* wurtzite Al0.67Sc0.33N co-doped with Mg (4.17% of cation sites) and Hf (4.17% of cation sites), no applied stress, one SQS realization with cell contents Al28Sc16Hf2Mg2N48, uniformly poled (one domain): DFT (LDA) (remark: the same calculation in r2SCAN+rVV10 missed its lab check) piezoelectric strain coefficient d33 56.4 pm/V, piezoelectric strain coefficient d31 -19.7 pm/V, piezoelectric strain coefficient d15 -2.3 pm/V, effective piezoelectric coefficient d33,f of a clamped film along c 20.40 pm/V
* gas-phase reaction CH3OH → CH3 + OH: a collision-limit estimate on CCSD(T)//PBE0-D3(BJ) with Lindemann falloff (remark: not checked against measurements) log k upper limit (base 10, k in s⁻¹) at 300 °C and 100 Pa N2 -19.7
* gaseous RuO2Br, name: bromodioxoruthenium: ωB97X-D3(BJ) harmonic vibrational wavenumber (mode 1 of 6, in increasing order) 132 cm⁻¹, harmonic vibrational wavenumber (mode 2 of 6, in increasing order) 147 cm⁻¹, harmonic vibrational wavenumber (mode 3 of 6, in increasing order) 265 cm⁻¹, harmonic vibrational wavenumber (mode 4 of 6, in increasing order) 370 cm⁻¹, harmonic vibrational wavenumber (mode 5 of 6, in increasing order) 1006 cm⁻¹, harmonic vibrational wavenumber (mode 6 of 6, in increasing order) 1088 cm⁻¹
* a 5-layer stack of MoS2 in AbA CaC BcB CaC AbA stacking, sites lettered from the bottom, anions in capitals: HSE06-D3(BJ) on r2SCAN+rVV10 geometries (remark: not checked against measurements) electrostatic potential of the top vacuum region relative to the bottom one 0.0 mV, vertical 2D polarization (up is positive) 0.000 pC/m
* H-covered 3C-SiC(001)-2×1, band of the Si-H stretch of SiH bonded to two C and Si (one mode per cell) at the reacting site after the step CH3(g) + H* → CH4(g) (at a surface Si atom), in-plane cell area of 1.5 nm²: r2SCAN+rVV10 (remark: not checked against measurements; the product may have lower forms) infrared intensity I⊥ (per cell, field perpendicular to the surface plane) 15 km/mol
* an isolated pair of neutral S and Ni atoms, lowest electronic state found, head-on collision, by centre-of-mass energy: scalar-relativistic PBE0 (remark: not checked against measurements) minimum interatomic separation R_min in a collision at 1000 eV 0.4739 Å, minimum interatomic separation R_min in a collision at 3000 eV 0.3185 Å
* the aqueous oxidation of the Ge-H bond of GeH(SiH3)F-H (a cluster model of SiGe) by HO2⁻, 3 further explicit waters, etchant at 1 mol/L, multistep oxidation: ωB97M-V/SMD//B3LYP-D4 (remark: this method missed its lab check; probably too high, as this functional overestimates saddles with a long O-O bond; ωB97M-V's barriers for Ge and SiGe are far above those from measured etch rates) Gibbs free energy barrier at 25 °C (largest rise from the reactants or any preceding minimum) 122.6 kJ mol⁻¹, log10 k (Eyring, per bond, k in s⁻¹, 25 °C, 1 M etchant) -8.7, log10 k_Eyring (second order, per bond, k in L mol⁻¹ s⁻¹, dilute limit, 25 °C) -5.3
* the aqueous cleavage of the Si-N bond of SiF3-N(SiH3)2 (a cluster model of silicon nitride) by acid hydrolysis with H3O⁺, 3 further explicit waters, etchant at 1 mol/L, associative path: DLPNO-CCSD(T)/CBS//B3LYP-D4 plus ωB97M-V/SMD solvation (remark: this method missed its lab check) relative Gibbs energy of the pre-reactive complex (25 °C, separated reactants as zero) 42.0 kJ mol⁻¹, Gibbs free energy of the first transition state (Si-O bond formation) relative to the separated reactants at 25 °C 65.2 kJ mol⁻¹, Gibbs free energy of the first intermediate (adduct) relative to the separated reactants at 25 °C 65.7 kJ mol⁻¹, ΔG(separated reactants → adduct Int2) at 25 °C 71.5 kJ mol⁻¹, G(TS3, H transfer) − G(isolated reactants) at 25 °C 84.6 kJ mol⁻¹, free energy of adduct intermediate IM3 with respect to the isolated reactants at 25 °C 39.6 kJ mol⁻¹